Computed values

At the B2GP-PLYP-D3(BJ)//ωB97X-D3(BJ) level, the gas-phase electron-impact dissociative ionization e + Si(NH2)4 → Si(NH2)3⁺ + NH2 + 2e (remark: not checked against measurements) shows a thermochemical onset at 0 K of 10.10 eV. According to r²SCAN-D4//ωB97X-D3(BJ), the gas-phase dissociative electron attachment e⁻ + GeMe(OMe)3 → GeMe(OMe)2⁻ + OCH3 (remark: not checked against measurements) has a thermochemical onset at 0 K of 1.76 eV. At the B2GP-PLYP-D3(BJ)//ωB97X-D3(BJ) level, dissociative electron ionisation of an isolated MoSF2 molecule giving neutral MoSF, F⁺ and 2 outgoing electrons (remark: not checked against measurements; spin-contaminated) shows a thermochemical onset at 0 K of 22.66 eV. According to ωB97M-V//ωB97X-D3(BJ), the loss of F⁻ from RuF(CO) on gas-phase electron attachment to leave neutral Ru(CO) (remark: not checked against measurements) has a thermochemical onset at 0 K of 0.99 eV. According to ωB97M-V//ωB97X-D3(BJ), the gas-phase dissociative ionization e⁻ + RhF2Cl → RhFCl⁺ + F + 2 e⁻ (remark: not checked against measurements; a ground state's spin is unsure) has a thermochemical onset at 0 K of 13.33 eV. At the PBE0-D3(BJ)//ωB97X-D3(BJ) level, the IrOBr⁺ + O + 2e⁻ channel in electron ionization of gaseous IrO2Br (remark: not checked against measurements) shows a thermochemical onset at 0 K of 14.58 eV. At the PBE0-D3(BJ)//ωB97X-D3(BJ) level, the gas-phase dissociative electron attachment e⁻ + WHF2 → WHF + F⁻ (remark: not checked against measurements; a ground state's spin is unsure) shows a thermochemical onset at 0 K of 2.53 eV. According to CCSD(T)//ωB97X-D3(BJ), the gas-phase dissociative electron attachment e⁻ + SiH(OEt)2 → SiH(OEt) + OEt⁻ (remark: not checked against measurements) has a thermochemical onset at 0 K of 1.67 eV.